| Compound | Symmetry | System | Theory | Remark | Result |
|---|---|---|---|---|---|
| tetragonal YC2 | - | - | AM05 | - | density of states within about 0.4 eV of the Fermi energy 0.258 states/eV per atom |
| FeNbB4 | #191 | neutral oxygen interstitial defect (O_i), 24-atom simulation cell | HSEsol | - | density of states within about 0.4 eV of the Fermi energy 0.190 states/eV per atom |
| Ga4Pd4Y3 | #12 | - | BEEF-vdW | - | density of states within about 0.4 eV of the Fermi energy 0.563 states/eV per atom |
| AuNb7 | #123 | neutral antisite gold on the niobium sublattice (AuNb) (site 2 of 3), 32-atom simulation cell | r²SCAN | - | density of states within about 0.4 eV of the Fermi energy 0.902 states/eV per atom |
| Mn3LaGe2 | #194 | copper on the manganese site (CuMn) (7-fold site), x_Cu = 4.17% | r²SCAN | doubtful: the cells may be in different spin or electronic states, so their differences needn't come from the stated change | density of states within about 0.4 eV of the Fermi energy 0.721 states/eV per atom; spin polarisation in the vicinity of the Fermi level -25.48 %; total magnetization of the cell 70.1 μ_B |
| TiW2HfO8 | #44 | nitrogen on the oxygen site (NO) (site 1 of 4), x_N = 12.5% | PBEsol | - | density of states within about 0.4 eV of the Fermi energy 0.530 states/eV per atom |
| In2Au2Ni3 | #166 | gallium on the indium site (GaIn), x_Ga = 25% | HISS | doubtful: this method may have relaxed the cell to another structure than the given one | density of states within about 0.4 eV of the Fermi energy 0.322 states/eV per atom |
| Ru2Al3 | I4/mmm | Na substituting for Ru, 1 in 10 | r2SCAN+SOC | - | density of states within about 0.4 eV of the Fermi energy 0.296 states/eV per atom |